Calculations on Lu5Cu4Al (space group P4/mmm) with r²SCAN+SOC yield a calculated E<sub>gap</sub> of 0.0 eV. With DFT (LDA), we obtain for KNiO6I (space group P312) (+1.2% uniaxial strain along [0001]) a calculated E<sub>gap</sub> of 1.3 eV. With SCAN, we obtain for orthorhombic HgCd<sub>2</sub>SSe<sub>2</sub> (space group Cmc2<sub>1</sub>, no. 36) a calculated E<sub>gap</sub> of 0.5 eV. Experiment gives unstrained MgSiO3 (enstatite, Pbca) a band gap of 8.8 eV (300 K, normal-incidence specular reflectance). Calculations on MgSiO<sub>3</sub> post-perovskite (space group Cmcm, no. 63) (-1.2% [100] uniaxial strain) with DFT-HSE06 yield a calculated E<sub>gap</sub> of 7.2 eV. With DFT-HSE06, we obtain for tetragonal GaPtTiLi (space group P4/nmm, no. 129) a calculated E<sub>gap</sub> of 0.0 eV. With DFT-PBEsol, we obtain for tetragonal Ta<sub>8</sub>Ge (space group I4/mmm, no. 139) (at the lattice parameters of Ta<sub>8</sub>Sn) a calculated E<sub>gap</sub> of 0.0 eV. Calculations on hexagonal LiNaB<sub>2</sub>C<sub>2</sub> (space group P-6m2, no. 187) (uniaxially strained by +3% along [0001], zero transverse strain) with HSE06@PBE yield a calculated E<sub>gap</sub> of 1.6 eV. With DFT-HSE06, we obtain for orthorhombic InAg<sub>2</sub>AsS<sub>4</sub> (space group Aem2, no. 39) (remark: doubtful: the cells may differ in a second way, such as a distortion that only some of them made, so their differences needn't come from the stated change) a calculated E<sub>gap</sub> of 2.3 eV. Calculations on monoclinic SnK<sub>2</sub>SeTe (space group P2<sub>1</sub>/m, no. 11) with mTASK yield a calculated E<sub>gap</sub> of 1.7 eV. With DFT-HSE06, we obtain for Ge3Si (space group P21/m) (-2% biaxial strain in the (001) plane) a calculated E<sub>gap</sub> of 0.4 eV. With HSE03, we obtain for hexagonal SnMgSe<sub>2</sub> (space group P-6m2, no. 187) (at the lattice parameters of MgZnSe<sub>2</sub>) a calculated E<sub>gap</sub> of 0.0 eV. With PBEsol+D3(BJ), we obtain for monoclinic AlGa<sub>2</sub>P<sub>3</sub> (space group Cm, no. 8) ((010)-plane biaxial strain: +1%) a calculated E<sub>gap</sub> of 1.3 eV.